First-principles data

Calculations on a complex of a substitutional tantalum impurity at the hafnium site and a substitutional yttrium impurity at the zirconium site in HfZrO4 (Pc, no. 7) (polar orthorhombic phase, Hf and Zr in alternate (001) planes, charge +1, spin 1/2, about C1 symmetry, nucleus: Zr with 7 O at 1.98 to 2.32 Å, 3.1 Å from the atom with the most spin) with DD-PBE0 on HSE06 geometries (remark: a lower, rearranged state exists; the isotropic part lacks core polarization) yield an axial ⁹¹Zr hyperfine coupling b (A∥ = a + 2b) of -0.33 MHz.
With r2SCAN on HSE06 geometries, we obtain for a substitutional zinc impurity at the zirconium site in monoclinic ZrO2 (P2_1/c, no. 14) (charge -1, spin 1/2, about C1 symmetry, nucleus: Zr with 7 O at 2.06 to 2.28 Å, 2.13 Å from the atom with the most spin) (remark: this charge is never the stable one; the isotropic part lacks core polarization; in a test radical the isotropic part was over 25% off the all-electron value) an axial ⁹¹Zr hyperfine coupling b (A∥ = a + 2b) of 0.52 MHz.
With DD-PBE0 on HSE06 geometries, we obtain for a complex of a substitutional calcium impurity at the aluminum site and a substitutional zirconium impurity at the aluminum site in wurtzite AlN (charge +1, spin 1/2, about C1 symmetry, nucleus: Zr with 4 N at 1.99 to 2.07 Å, part of the defect, 4.73 Å from the atom with the most spin) (remark: the isotropic part lacks core polarization) an axial ⁹¹Zr hyperfine coupling b (A∥ = a + 2b) of -0.06 MHz.
Calculations on F on O's site next to N on O's site in ZrSiO4 (I41/amd) (charge +1, spin 1/2, about Cs symmetry, nucleus: Zr with 6 O at 2.05 to 2.25 Å, 1 N at 2.30 Å and 1 F at 2.34 Å, 2.3 Å from the atom with the most spin) with DD-PBE0 on HSE06 geometries (remark: the isotropic part lacks core polarization) yield an axial ⁹¹Zr hyperfine coupling b (A∥ = a + 2b) of 0.58 MHz.